Calculated properties

formula	space group	case	functional	remark	electron effective mass m* [m0]
Ag3Cl2Br	P-6m2	-	revPBE+D3(BJ)	-	0.24
ordered Sn0.25Ge0.75O2	Immm, #71	-	PBE+D3	-	0.20
ordered In0.2Ga0.8As	R3m, #160	P = 8 GPa	PBEsol	-	0.05
Mg2H2SiO5	Imm2	-	TPSS	-	0.47
GeSi11	P3m1, #156	-	GFN1-xTB (tight binding)	-	0.34
Sn2OF2	C2/m, #12	(001) biaxial strain, ε_∥ = +1%, ε_⊥ = 0	rev-vdW-DF2	-	0.63
W2CrTeO12	Imm2, #44	-	PBEsol	doubtful	0.93
indium gallium aluminum phosphide In2GaAlP4	I-4, #82	-	PBEsol	-	0.12